Calculations on BCl_ads → B_ads + Cl_ads on the (100) surface of rhodium with rev-vdW-DF2 (remark: the saddle has no imaginary mode on a rigid slab) yield a B-Cl bond length in the transition state (breaking bond) of 2.00 Å, a Bader charge on the adsorbate in the transition state (net) of -0.02 e and a zero-point vibrational energy correction to the forward reaction barrier of -0.01 eV.